Q: What does r2SCAN+rVV10 give for a surface O atom (bonded to Si, and to Si of the adsorbate; level with the adsorbate-free surface's top heavy atom) beside the adsorbed product of the step O-H* + SiH(NMe2)3 → O-SiH(NMe2)2* + HNMe2 on α-cristobalite SiO2(101) with 4.9 single silanols per nm² (coverage 0.61 per nm²) (remark: the product may have lower forms)?
A: The d(O–Si) is 1.61 Å and the O–Si(ads) bond length is 1.62 Å.

Task: estimate the r2SCAN+rVV10 result for an O atom (bonded to 2 Si of the surface) of reacted N2O (split into N2 (with no bond to the surface) and O (on Si)) on Si(100)-(2×1):Cl with Cl–Si–Si–Cl dimers (adsorbate coverage of 0.85 per nm²) (remark: other products may be lower).
Answer: O–Si bond length to the surface 1.64 Å and height h above the top non-H atom of the adsorbate-free slab -1.3 Å

Q: What does RPBE at r2SCAN's lattice give for interstitial F next to interstitial O in zinc-blende SiGe (space group F-43m) (an ordered alloy, charge -1, Cs symmetry) (remark: the defect has a further local mode, which wasn't calculated)?
A: The length of the O–Si bond at the defect center in a supercell of 64 lattice sites with single-k-point sampling is 1.646 Å and the length of the F–Si bond at the defect center in a supercell of 64 lattice sites with single-k-point sampling is 1.834 Å.

Q: What does RPBE at r2SCAN's lattice give for Hf on Si's site next to O on N's site in beta-Si3N4 (space group P63/m) (charge -3, C1 but nearly Cs symmetry)?
A: The O–Si bond length at the defect is 1.750 Å.